Calculated properties

otherwise clean InSb(110) surface, reaction PH3(g) + CH3* → PH2* + CH4(g) (exchange with a surface group; the molecule's H atom bonds to the surface group's C atom, and the rest of the molecule stays on the surface) at a surface In atom, H bonded to a neighbouring Sb, A = 1.80 nm² per cell | transition-state theory on r2SCAN+rVV10 (remark: not checked against measurements) | log10 of the rate of crossing the barrier in s⁻¹ (from the gas at 1 Torr, per free site, 300 °C) -2.1 | log10 of the rate of crossing the barrier in s⁻¹ (from the gas at 1 Torr, per free site, 400 °C) -1.5 | log10 of the rate of crossing the barrier in s⁻¹ (from the gas at 1 Torr, per free site, 500 °C) -1.1 | log10 of the rate constant of crossing the barrier in s⁻¹ (from the adsorbed state, 300 °C) 2.4 | log10 of the rate constant of crossing the barrier in s⁻¹ (from the adsorbed state, 400 °C) 3.7 | log10 of the rate constant of crossing the barrier in s⁻¹ (from the adsorbed state, 500 °C) 4.7
CuAu-I ordered InGaAs2, Cu at the Ga position, N↑ − N↓ equivalent to 1 μB at q = -1 and 0 μB at q = -2 | hybrid DFT (HSE06) (remark: such values missed their lab check) | relaxation energy (charge -1, from the geometry of charge -2) 0.09 eV | Huang Rhys factor (charge -1, from the geometry of charge -2) 7.2 | effective phonon energy (charge -1, along the -1/-2 configuration coordinate) 11 meV | relaxation energy (charge -2, from the geometry of charge -1) 0.10 eV | Huang Rhys factor (charge -2, from the geometry of charge -1) 7.5 | effective phonon energy (charge -2, along the -1/-2 configuration coordinate) 11 meV